Task: estimate the r2SCAN ΔSCF on r2SCAN+rVV10 geometries result for a surface W atom (bonded to 10 W, and to N of the adsorbate; 0.1 Å above the adsorbate-free surface's top heavy atom; one of 4 alike) beside the adsorbed product of the step Ta(NMe2)5 → Ta(NMe2)4* + NMe2* on adsorbate-free W (110) facet (coverage 0.88 per nm²) (remark: its lab check passed, but had no case like this; the product may have lower forms).
Answer: core-level W 4f7/2 binding energy (from the Fermi level, calibrated to one measured line) 31.28 eV, core-level W 4f7/2 binding-energy shift (relative to the substrate's own line) -0.11 eV, initial-state part of the W 4f7/2 shift (relative to the substrate's own line) -0.01 eV and final-state (screening) part of the W 4f7/2 shift (relative to the substrate's own line) -0.10 eV